PdCu2Al [F-43m], (110) surface, 4.2 Å film by DFT-r2SCAN -> specific surface energy 1.5 J m⁻²
zirconium disulphide (ZrS₂) [R3̄m], ultrathin sheet, number of layers: 3 by vdW-DF3-opt1 -> orientationally averaged effective hole mass (harmonic average) 0.256 m₀
CaAg₄P₂ [P4₂/mnm], (001) slab, film 4.1 angstroms in thickness by DFT-HSE06 -> calculated smallest valence-to-conduction band gap at the same k-point 1.210 eV
CuAg₃P₄Se₄ [Pm] by DFT-r2SCAN -> formation energy per atom -0.1 eV/atom
GaAlPAs [P3m1], (112̄0) slab, film 5.9 angstroms in thickness by DFT-PBEsol -> specific surface energy 0.8 J m⁻²
thallium monotelluride (TlTe) [C2/c], indium-on-thallium substitution, 1 out of 16 by rev-vdW-DF2 (remark: doubtful) -> mean density of states in a window of roughly ±0.4 eV centred on EF 0.270 states/eV per atom
chalcopyrite magnesium germanium diphosphide, bismuth-on-magnesium substitution, 1 out of 10 by DFT-PBEsol (remark: doubtful: the moment doesn't fit the electron count, so bands are partly filled on this k-mesh) -> net μ_spin per cell 0.642 μ_B, largest on-site spin moment 0.093 μ_B
Pt₄CuAg₃Bi₈ [P3̄m1] by optB88-vdW -> mean density of states in a window of roughly ±0.4 eV centred on EF 0.385 states/eV per atom
CaMn2SnO6 [R3], Ga substituting for Sn, 1 in 4 by DFT-PBEsol -> substitution energy -0.6 eV
ScInGaAlN₄ [Pm] by DFT-PBEsol -> highest phonon frequency at q = 0 for the cell used in the calculation 687.4 1/cm, mixing energy relative to ScIn₂AlN₄ and ScGa₂AlN₄ in the Pm structure 34.21 meV per atom
TiMoSTe₃ [P3m1], neutral sulfur on the molybdenum site, 54-site supercell by DFT (LDA) -> largest on-site spin moment 0.000 μ_B
La₂AlSi [Amm2], neutral native aluminum interstitial, 48-site supercell by DFT-HSE06 -> mean density of states in a window of roughly ±0.4 eV centred on EF 0.621 states/eV per atom